DFT results

compound  symmetry  system  theory  remark  result
W5Mo4  No. 139  +3% uniaxial strain along [110]  EAM (force field)  -  strain energy E_s 15.84 meV atom⁻¹; uniaxial tensile stress (negative in compression) 10.73 GPa
ScAlCl6  -  sheet, +0.75% biaxial strain in its plane  r2SCAN meta-GGA  -  strain energy E_s 0.325 meV atom⁻¹; mean in-plane 2D stress (positive = tensile) 0.326 N/m
Fe13Ni  No. 38  +1.5% biaxial strain in the (100) plane  PET-OMat-S (machine-learned potential)  -  strain energy E_s 5.735 meV atom⁻¹; average of the two in-plane principal stresses (tension taken as positive) 5.535 GPa
Zr6FeGaSn  No. 174  -1% biaxial strain in the (0001) plane  PET-OMAD-S (machine-learned potential)  -  strain energy E_s 1.466 meV atom⁻¹; average of the two in-plane principal stresses (tension taken as positive) -1.113 GPa
C2H8ClN5O  P-1  -1.5% uniaxial strain along [001]  rVV10  -  strain energy E_s 0.284 meV atom⁻¹; uniaxial tensile stress (negative in compression) -0.559 GPa
TiCoPtAl  No. 216  +2.4% uniaxial strain along [001], other dimensions held  EAM (force field)  -  strain energy E_s 2.135 meV atom⁻¹; uniaxial tensile stress (negative in compression) 1.937 GPa
WS3  No. 221  -0.5% uniaxial strain along [111]  TM  doubtful: the k-mesh, or the interpolation on it, may be too coarse  strain energy E_s 0.151 meV atom⁻¹; uniaxial tensile stress (negative in compression) -0.352 GPa
MoTe2  -  sheet, +0.8% biaxial strain in its plane  PET-OMAD-S (machine-learned potential)  -  strain energy E_s 1.415 meV atom⁻¹; mean in-plane 2D stress (positive = tensile) 0.772 N/m
ordered SnS0.75Te0.25  No. 38  +1.6% biaxial strain in the (100) plane  AM05  -  strain energy E_s 3.753 meV atom⁻¹; average of the two in-plane principal stresses (tension taken as positive) 1.337 GPa
Ba2BiTaO6  No. 12  +2% uniaxial strain along [100], other dimensions held  DFT (PBEsol)  -  strain energy E_s 3.789 meV atom⁻¹; uniaxial tensile stress (negative in compression) 4.183 GPa
NbOBrI2  No. 12  -0.5% biaxial strain in the (010) plane  MACE-MPA-0+D3(BJ) (machine-learned potential)  -  strain energy E_s 0.149 meV atom⁻¹; average of the two in-plane principal stresses (tension taken as positive) -0.170 GPa
Fe6CoSi  No. 123  +1.5% biaxial strain in the (110) plane  DFT (PBEsol)  doubtful  strain energy E_s 3.344 meV atom⁻¹